Simulation summary

formula, space group, theory, remark, magnetization M [μB per atom]
FrTh2As3, P-3m1, r2SCAN+rVV10, -, 0.0
KAlOS, Cmce, r2SCAN meta-GGA, -, 0.0
Ag2ZnCl4, Fd-3m, r2SCAN meta-GGA, -, 0.0
GdAg7HgSn3Te4Se8, P1, r2SCAN+rVV10, the magnetic order is undecided, 0.3
AgCu2TaTe4, P-42m, r2SCAN meta-GGA, -, 0.0
CaZnGeO4, Pnma, r2SCAN meta-GGA, -, 0.0
Zr4Ge4Sb3As, P4mm, r2SCAN meta-GGA, -, 0.0
Zr4GaPb2N2, P3m1, r2SCAN meta-GGA, -, 0.0
PtAl7F24, C2/m, r2SCAN meta-GGA, the magnetic order is undecided, 0.0
Na3CuAg2As2, C2/m, r2SCAN meta-GGA, -, 0.0
ordered Ba2Zr0.75Ti0.25SeS3, Cmmm, vdW-DF3-opt2, -, 0.0
NiCu4Sb2, R-3m, r2SCAN meta-GGA, -, 0.0